Simulation summary

formula, system, theory, remark, surface-normal component of the infrared intensity per cell [km/mol]
"hydroxylated α-cristobalite SiO2(101) (single silanols, 4.9 OH/nm²)", "band of the rock of CH2 bonded to C and N (mixed with the rock of CH3 bonded to C; the 3rd highest in wavenumber of 3 such; 3 modes per cell) at the reacting site after the step O-H* + Hf(NEt2)4 → O-Hf(NEt2)3* + HNEt2, slab model with a cell area of 1.6 nm²", rev-vdW-DF2, not checked against measurements; the product may have lower forms, 4.7